Relaxed structures from a DFT study of the aqueous cleavage of the W-O bond of WO2(OH)-OWO2OH (a cluster model of WO3) by water; 2 further explicit waters, hydrolysis

They can include metastable forms and fragments. Learned potentials proposed many of the starting structures.

The reactants' complex (8 H, 10 O and 2 W atoms, singlet), relaxed in B3LYP-D4 in a continuum of water:
20
pbc="F F F"
O 3.77 -1.507 -0.144
W 2.139 -1.091 0.283
O 1.104 -2.475 0.034
O 2.096 -0.585 2.087
O 1.491 0.253 -0.795
W -0.044 0.94 -1.863
O 0.558 2.538 -2.147
O 0.338 0.065 -3.311
O -1.907 1.348 -2.147
O -0.478 -0.046 2.525
O -1.067 -1.024 -1.088
O -0.622 1.52 0.287
H 1.171 -0.407 2.426
H -2.536 0.617 -2.256
H -0.755 0.46 3.306
H -1.034 -0.843 2.523
H -0.449 -1.708 -0.744
H -1.716 -0.882 -0.38
H -0.561 0.896 1.056
H -1.498 1.933 0.347

The products' complex (8 H, 10 O and 2 W atoms, singlet), relaxed in B3LYP-D4 in a continuum of water:
20
pbc="F F F"
O 1.231 -2.228 -0.191
W 0.72 -1.698 1.416
O 1.556 -0.182 1.806
O 1.152 -3.066 2.66
O -1.001 -1.349 1.38
W 0.057 0.556 -2.648
O 1.175 1.591 -1.783
O 0.092 0.954 -4.333
O 0.555 -1.224 -2.475
O -1.792 1.11 0.612
O 0.659 1.954 0.771
O -1.67 0.854 -2.015
H 0.759 -3.074 3.55
H 0.838 -1.622 -1.582
H -1.646 0.192 0.965
H -2.551 1.486 1.085
H 0.932 1.885 -0.197
H -0.339 1.755 0.77
H -1.813 0.973 -1.025
H 1.084 1.134 1.236

The products' complex (8 H, 10 O and 2 W atoms, singlet), relaxed in B3LYP-D4 in a continuum of water:
20
pbc="F F F"
O 1.361 -2.253 -0.196
W 0.774 -1.684 1.354
O 1.586 -0.087 1.744
O 1.181 -2.976 2.66
O -0.93 -1.405 1.209
W 0.02 0.511 -2.643
O 1.218 1.48 -1.83
O 0.005 0.913 -4.33
O 0.446 -1.301 -2.492
O -1.874 1.158 0.645
O 0.738 2.085 0.856
O -1.664 0.896 -1.947
H 0.563 -3.174 3.386
H 0.81 -1.677 -1.636
H -1.706 0.246 0.968
H -2.719 1.438 1.031
H 0.973 2.002 -0.096
H -0.236 1.937 0.869
H -1.796 1.029 -0.951
H 1.25 0.86 1.4

The products' complex (8 H, 10 O and 2 W atoms, singlet), relaxed in B3LYP-D4 in a continuum of water:
20
pbc="F F F"
O -0.199 -1.478 2.353
W 0.023 0.258 2.96
O -0.134 1.372 1.625
O 1.725 0.502 3.726
O -1.222 0.579 4.115
W -0.567 -0.986 -1.507
O 1.035 0.565 -0.748
O -1.747 -1.914 -2.368
O -0.079 -2.01 -0.164
O -0.844 0.769 -3.012
O 0.913 -1.276 -2.723
O -1.757 0.192 -0.55
H 1.861 0.435 4.688
H -0.123 -1.719 1.367
H -1.146 1.609 -2.628
H -1.418 0.711 0.202
H 1.198 1.309 -1.351
H 0.79 0.966 0.117
H -0.08 0.981 -3.574
H 1.77 -0.864 -2.53

The products' complex (8 H, 10 O and 2 W atoms, singlet), relaxed in B3LYP-D4 in a continuum of water:
20
pbc="F F F"
O 0.247 1.497 0.262
W -0.28 0.058 1.507
O -0.894 1.009 2.813
O 0.147 -1.495 2.578
O -1.693 -0.47 0.63
W -1.249 0.116 -2.783
O -0.689 1.761 -2.126
O -1.663 0.255 -4.458
O 0.057 -1.03 -2.588
O 0.945 -1.225 -0.003
O 1.9 0.529 2.144
O -2.736 -0.492 -1.817
H 0.53 -2.255 2.11
H 0.744 2.253 0.612
H 0.656 -1.165 -0.949
H 1.905 -1.078 -0.003
H 2.532 0.793 1.454
H -0.281 1.725 -1.189
H -2.51 -0.608 -0.849
H 2.332 -0.177 2.654

The reactants' complex (8 H, 10 O and 2 W atoms, singlet), relaxed in B3LYP-D4 in a continuum of water:
20
pbc="F F F"
O 3.267 1.255 0.364
W 1.95 0.406 -0.381
O 2.175 0.663 -2.078
O 2.232 -1.478 -0.212
O 0.363 1.341 -0.007
W -1.546 1.172 -0.406
O -2.185 2.378 0.661
O -1.506 1.933 -1.969
O -3.142 0.1 -0.584
O 1.376 -0.222 1.981
O -0.544 -0.738 -1.436
O -1.229 -0.397 1.251
H 2.216 -2.005 -1.028
H -3.146 -0.634 -1.218
H 1.847 -1.003 2.315
H 1.564 0.491 2.614
H -0.617 -0.787 -2.403
H -0.799 -1.61 -1.094
H -1.924 -0.487 1.92
H -0.354 -0.377 1.709
